DFT results

1. FeNi₃Si₂ (P6̄m2): PBEsol+DMFT largest lasting moment of a d shell in the paramagnet 0.785 μB, largest instantaneous moment of a d shell 1.808 μB, mass enhancement of the quasiparticles 1.795
2. Y₂FeAl₄Ge₂ (I4/mmm): PBEsol+DMFT largest lasting moment of a d shell in the paramagnet 0.230 μB, largest instantaneous moment of a d shell 1.622 μB, mass enhancement of the quasiparticles 1.139
3. TaNb₂Si₆ (I2₁2₁2₁), I212121-type order, 33% pairs of dissimilar atoms: PBEsol+DMFT largest lasting moment of a d shell in the paramagnet 0.062 μB, largest instantaneous moment of a d shell 1.711 μB, mass enhancement of the quasiparticles 1.044
4. CoPtFe₅ (R3m): PBEsol+DMFT largest lasting moment of a d shell in the paramagnet 2.262 μB, largest instantaneous moment of a d shell 2.631 μB
5. Zr₃TiO₈ (I4̄2m), (001) biaxial strain, ε = +0.8%: PBEsol+DMFT largest lasting moment of a d shell in the paramagnet 0.013 μB, largest instantaneous moment of a d shell 1.183 μB
6. Nb₂Si₃C₅ (I4̄m2), (001) biaxial strain, ε = -3.6%: PBEsol+DMFT largest lasting moment of a d shell in the paramagnet 0.107 μB, largest instantaneous moment of a d shell 1.625 μB, mass enhancement of the quasiparticles 1.063
7. VNi7Ge2 (I4/mmm): PBEsol+DMFT largest lasting moment of a d shell in the paramagnet 0.274 μB, largest instantaneous moment of a d shell 1.912 μB, mass enhancement of the quasiparticles 1.321
8. Ca₂PtNi₃P₄ (P4̄m2): PBEsol+DMFT largest lasting moment of a d shell in the paramagnet 0.143 μB, largest instantaneous moment of a d shell 1.000 μB, mass enhancement of the quasiparticles 1.203
9. Pb₂FeTaO₆ (Pmm2), -1% axial strain in the [001] direction: PBEsol+DMFT (remark: not the ground state) largest lasting moment of a d shell in the paramagnet 4.671 μB, largest instantaneous moment of a d shell 4.701 μB
10. FePd₂Co₅ (I4/mmm), under 1.5 GPa: PBEsol+DMFT largest lasting moment of a d shell in the paramagnet 1.896 μB, largest instantaneous moment of a d shell 2.433 μB
11. LaNiO3 (Imma), -3% biaxial strain in the (001) plane: PBEsol+DMFT largest lasting moment of a d shell in the paramagnet 0.520 μB, largest instantaneous moment of a d shell 1.333 μB, mass enhancement of the quasiparticles 2.535
12. BaCr₃O₄ (Cmmm), fixed BaMn₃O₄ cell: PBEsol+DMFT largest lasting moment of a d shell in the paramagnet 3.841 μB, largest instantaneous moment of a d shell 3.908 μB